formula	system	functional	remark	enthalpy change from the free reactants at 298 K [kJ mol⁻¹]
encounter complex for gas-phase formation of In(N(CH3)2)(CH3)2 and SiH3CH3 from In(CH3)3 and SiH3N(CH3)2 by ligand exchange	multiplicity = 1	PW6B95-D3(BJ)//ωB97X-D3(BJ)	not checked against measurements	-54.4
reactant complex of the gas-phase reaction Si(CH3)2(N(CH3)2)2 + cyclo[NHSiH2NHSiH2] → Si(CH3)2(N(CH3)2)(cyclo[NSiH2NHSiH2]) + HN(CH3)2	singlet; second reactant: a molecular model of a silazane ring of two Si; surface modeled: silicon nitride	ωB97M-V//ωB97X-D3(BJ)	not checked against measurements; a structure keeps a stray imaginary mode	-26.2
reactant complex of the gas-phase oxidative addition CoCp(CO) + SiH2Cl2 → Co(SiH2Cl)CpCl(CO)	spin multiplicity 3	ωB97M-V//ωB97X-D3(BJ) (ωB97X-V for some structures)	not checked against measurements	-16.9
the reactant complex of the gas-phase reaction HfCp2Cl2 + SiH(OSiH3)3 → Hf(Si(OSiH3)3)CpCl2 + CpH	singlet; second reactant: a molecular model of a hydride; surface modeled: silica	PW6B95-D3(BJ)//ωB97X-D3(BJ)	not checked against measurements	-34.1
the product complex of the gas-phase ligand exchange Co(tmeda)Cl2 + AlH3 → CoH(tmeda)Cl + AlH2Cl	quartet; tmeda: tetramethylethylenediamine	r²SCAN-D4//ωB97X-D3(BJ)	not checked against measurements	-150.1
gas-phase SnCl2 + Zn(C2H5)2 ligand-exchange product complex before dissociation into Sn(C2H5)Cl and Zn(C2H5)Cl	multiplicity = 1	PBE0-D3(BJ)//ωB97X-D3(BJ)	not checked against measurements	-114.3
gas-phase AlF3 + SiCl4 ligand-exchange product complex before dissociation into AlClF2 and SiCl3F	multiplicity = 1	ωB97M-V//ωB97X-D3(BJ)	not checked against measurements	-80.9
reactant complex of the gas-phase reaction CoCp(CO) + Si(OH)2(OSiH3)2 → CoH(OSi(OH)(OSiH3)2)Cp(CO)	triplet; second reactant: a molecular model of a geminal silanol; surface modeled: silica	ωB97M-V//ωB97X-D3(BJ)	not checked against measurements	-44.2
reactant complex of the gas-phase reaction HfCpCl3 + cyclo[NHSiH2NHSiH2] → Hf(cyclo[NSiH2NHSiH2])CpCl2 + HCl	singlet; second reactant: a molecular model of a silazane ring of two Si; surface modeled: silicon nitride	PBE0-D3(BJ)//ωB97X-D3(BJ)	not checked against measurements; a structure keeps a stray imaginary mode	-60.1
intermediate of the gas-phase reaction HN(CH3)2 + SiCl(OSiH3)3 → HCl + Si(OSiH3)3(N(CH3)2)	singlet, whose only reacting bonds are the old H-N and the new Si-N; second reactant: a molecular model of a chloride; surface modeled: silica	r²SCAN-D4//ωB97X-D3(BJ)	not checked against measurements	-20.1
encounter complex of TiF4 and CH3CH(CH3)OH in the gas-phase protolysis yielding Ti(CH3CH(CH3)O)F3 and HF	multiplicity = 1	PW6B95-D3(BJ)//ωB97X-D3(BJ)	not checked against measurements	-61.9
product complex of the gas-phase protolysis Ni(CH2CHCH2)Cp + HCl → Ni(CH2CHCH2)Cl + CpH	multiplicity = 1	PW6B95-D3(BJ)//ωB97X-D3(BJ)	not checked against measurements	-31.3
the reactant complex of the gas-phase abstraction AlF3 + SiH3 → AlF2 + SiH3F	doublet	ωB97M-V//ωB97X-D3(BJ)	not checked against measurements	-28.7
reactant complex (RC) for the abstraction MoOCl3(g) + SiH3(g) → MoOCl2(g) + SiH3Cl(g)	spin multiplicity 3	ωB97M-V//ωB97X-D3(BJ)	not checked against measurements	-6.5
the reactant complex of the gas-phase protolysis CuI + N2H4 → Cu(NH2NH) + HI	singlet	PW6B95-D3(BJ)//ωB97X-D3(BJ)	not checked against measurements	-138.6
encounter complex for gas-phase formation of In(N(CH3)2)F2 and SiH3F from InF3 and SiH3N(CH3)2 by ligand exchange	multiplicity = 1	ωB97M-V//ωB97X-D3(BJ)	not checked against measurements	-140.2
reactant complex of the gas-phase reaction MoO2Br2 + Si(OOH)(OSiH3)3 → MoO2(OOSi(OSiH3)3)Br + HBr	singlet; second reactant: a molecular model of a hydroperoxide; surface modeled: silica	PBE0-D3(BJ)//ωB97X-D3(BJ)	not checked against measurements	-46.5
gas-phase NbBr5···AlH(CH3)2 adduct formed prior to ligand exchange to NbHBr4 and Al(CH3)2Br	multiplicity = 1	PW6B95-D3(BJ)//ωB97X-D3(BJ)	not checked against measurements	-37.4
intermediate complex in the ligand exchange CoCl2 + Al(CH3)3 → Co(CH3)Cl + Al(CH3)2Cl in the gas phase	quartet, with both the old and the new bonds	PW6B95-D3(BJ)//ωB97X-D3(BJ)	not checked against measurements	-136.4
intermediate complex in the ligand exchange CuI + Al(CH3)3 → Cu(CH3) + Al(CH3)2I in the gas phase	in the singlet state, with the new bonds and those yet to be cleaved	ωB97M-V//ωB97X-D3(BJ)	not checked against measurements	-129.3
reactant complex of the gas-phase reaction Mo(N(CH3)2)4 + HOSiH2OSiH2OH → Mo(OSiH2OSiH2OH)(N(CH3)2)3 + HN(CH3)2	singlet; second reactant: a molecular model of a pair of neighbouring silanols; surface modeled: silica	PBE0-D3(BJ)//ωB97X-D3(BJ)	not checked against measurements	-65.1
intermediate species in the vapor-phase reaction between Rh(CH2CHCH2)(CO)2 and SiH4 that yields Rh(SiH3)(CO)2 and CH3CHCH2	S = 0, has the new Rh–Si bond and the Rh–C bond to be cleaved, lacks the other reacting bonds	PBE0-D3(BJ)//ωB97X-D3(BJ)	not checked against measurements	-18.6
reactant complex of the gas-phase reaction HfCp2Cl2 + HOSiH2OSiH2OH → Hf(OSiH2OSiH2OH)CpCl2 + CpH	singlet; path: direct proton transfer from the second OH; second reactant: a molecular model of a pair of neighbouring silanols; surface modeled: silica	ωB97M-V//ωB97X-D3(BJ)	not checked against measurements	-47.5
intermediate complex in the ligand exchange Al(CH3)2Cl + AlI3 → Al(CH3)ClI + Al(CH3)I2 in the gas phase	in the singlet state, with the new bonds and those yet to be cleaved	ωB97M-V//ωB97X-D3(BJ)	not checked against measurements	-85.6
gas-phase WOCl4 + AlI3 ligand-exchange product complex before dissociation into WOCl3I and AlClI2	multiplicity = 1	PW6B95-D3(BJ)//ωB97X-D3(BJ)	not checked against measurements	-91.5
the product complex of the gas-phase oxygen transfer Ru(C6H6) + N2O → RuO(C6H6) + N2	triplet	ωB97M-V//ωB97X-D3(BJ) (ωB97X-V for some structures)	not checked against measurements	-287.0
pre-reactive complex in the gas-phase reaction of WCl5 with Si(CH3)(OSiH3)3 to give W(CH3)Cl4 and SiCl(OSiH3)3	doublet; second reactant: a molecular model of a methyl; surface modeled: a low-k organosilicate	PBE0-D3(BJ)//ωB97X-D3(BJ)	not checked against measurements; strong spin-orbit coupling is left out	-48.1
reactant complex of the gas-phase oxidative addition Ir(C2H4)(acac) + H2O → IrH(C2H4)(acac)(OH)	singlet; acac: acetylacetonate	r²SCAN-D4//ωB97X-D3(BJ)	not checked against measurements	-113.7
pre-reaction complex of the gas-phase protolysis TiBr4 + HCOOH → Ti(HCOO)Br3 + HBr	multiplicity = 1	r²SCAN-D4//ωB97X-D3(BJ)	not checked against measurements	-35.0
reactant complex of the gas-phase abstraction Ir(EtCp)(chd) + CH3 → Ir(cyclo[CH2CHCHCHCHCH])(EtCp) + CH4	doublet; chd: 1,3-cyclohexadiene	ωB97M-V//ωB97X-D3(BJ)	not checked against measurements	-2.1
the product complex of the gas-phase reaction Hf(CH3O)3Cp + SiH3OH → Hf(OSiH3)(CH3O)2Cp + CH3OH	singlet; second reactant: a molecular model of a lone silanol, in its smallest model; surface modeled: silica	PBE0-D3(BJ)//ωB97X-D3(BJ)	not checked against measurements	-57.0
product complex of the gas-phase reaction HfCp2Cl2 + HOSiH2OSiH2OH → Hf(OSiH2OSiH2OH)CpCl2 + CpH	singlet; second reactant: a molecular model of a pair of neighbouring silanols; surface modeled: silica	r²SCAN-D4//ωB97X-D3(BJ)	not checked against measurements	-71.1